Computed values

At the DD-PBE0 on HSE06 geometries level, interstitial C in 4H-SiC (space group P63mc) (4H polytype, charge 0, spin 1, about Cs symmetry) shows a spin population summed over all C atoms of 1.60 electrons and a spin population summed over all Si atoms of 0.40 electrons.